First-principles data

We ran rev-vdW-DF2 on Ta(HCl)NCl2 adsorbed on (10-11)-oriented ε-TaN terminated by nitrogen atoms (remark: some starts fell apart, so it may be short-lived) and found that its Ta-N bond length within the adsorbate is 1.96 Å.